Compound	System	Method	Remark	Isotropic ²⁹Si hyperfine coupling a [MHz]	Axial ²⁹Si hyperfine coupling b (A∥ = a + 2b) [MHz]
Si	gold-indium pair (Au_Si–In_Si), charge +1, spin 1/2, about Cs symmetry, nucleus: Si with 4 Si at 2.35 to 2.36 Å, 3.73 Å from the atom with the most spin, mean of 2 alike	r²SCAN on HSE06 geometries	the isotropic part lacks core polarization	-15.1	-3.96